Al3N4Y in Cm, point defect Sb_Y, an ordered alloy
functional: HSE
remark: a charge may not be stable
luminescence band width at 300 K for capture of a hole by the defect with charge +1: 0.69 eV